Simulation summary

## Sn(100)/Ti5Al2C3(0001) stack, coincidence cell 2
r²SCAN+rVV10 results
interfacial work of separation: 3.37 J/m^2
minimum distance across the interface d_min: 2.81 Å
work function difference (film minus the substrate): -0.637 eV

## Pnma Ca2Ge(100) on P-3m1 CaMg2As2(0001)
r²SCAN+rVV10 with HSE06 band edges results
VBO (film − the substrate): 1.22 eV
CBO (film − the substrate): 0.0734 eV

## Fm-3m Na2O(111) on P42/mnm SnO2(110), fit 4
r²SCAN+rVV10 results
interfacial work of separation: 0.696 J/m^2
minimum distance across the interface d_min: 2.20 Å
interface dipole potential step ΔV: -2.76 eV

## rhombohedral perovskite-type LaAlO3(10−14) with an Ag(111) overlayer
r²SCAN+rVV10 results
interface spacing: 2.22 Å

## R-3m NaErS2(0001) on P21/c La2SiO5(100)
r²SCAN+rVV10 with HSE06 band edges results
remark: 4f levels left out
VBO (film − the substrate): 1.87 eV
CBO (film − the substrate): -1.24 eV

## Fm-3m Cu(100) on Amm2 BaTiO3(100)
r²SCAN+rVV10 with HSE06 band edges results
remark: this method failed a lab check: a barrier's change between two metals on one substrate
n-type SBH: 0.211 eV
p-type SBH: 3.30 eV

## beta-Sr2SiO4 in P21/c
HSE06 results
computed band gap E_g: 6.34 eV

## I-42d CuInSe2(110) on F-43m BAs(110)
r²SCAN+rVV10 with HSE06 band edges results
VBO (film − the substrate): -0.442 eV
CBO (film − the substrate): -1.45 eV

## Mg0.3125Zn0.6875Se/ZnSe heterostructure on GaAs(001)
HSE06 + spin-orbit coupling results
CBO (second layer − the first layer): -0.0438 eV
VBO (first layer − the second layer): -0.229 eV
computed band gap E_g of the first layer: 2.59 eV
computed band gap E_g of the second layer: 2.32 eV

## MgAl2O4(100) on an InGaAs2(112) [zincblende (110)] substrate, coincidence cell 4
r²SCAN+rVV10 with HSE06 band edges results
VBO (film − the substrate): -4.86 eV
CBO (film − the substrate): 1.85 eV

## HfC(100)/CuAlTe2(001) stack
r²SCAN+rVV10 results
minimum distance across the interface d_min: 2.35 Å

## RbO(011)/SiC2N4(100) stack, coincidence cell 2
r²SCAN+rVV10 results
interfacial work of separation: 0.502 J/m^2
minimum distance across the interface d_min: 2.94 Å

## R-3m B13C2(01-12) on Fdd2 Ag2O3(010)
r²SCAN+rVV10 results
remark: this method failed a lab check: work of separation
interfacial work of separation: 8.52 J/m^2

## MnTe(0001) with a Ni2Si(101) overlayer
r²SCAN+rVV10 with HSE06 band edges results
remark: this method failed a lab check: a barrier's change between two metals on one substrate
n-type SBH: 0.994 eV
p-type SBH: 0.0715 eV

## AgAl2CuTe4 in I-4, no. 82
r²SCAN results
density: 5.26 g/cm3
signed distance to the hull of all other phases (positive above): 7 meV atom⁻¹
energy of cohesion: 3.30 eV atom⁻¹

## Cmcm Ta3N5(110) on P4/nmm WO3(001)
r²SCAN+rVV10 results
interfacial work of separation: 0.694 J/m^2
minimum distance across the interface d_min: 2.12 Å
interface dipole potential step ΔV: -0.593 eV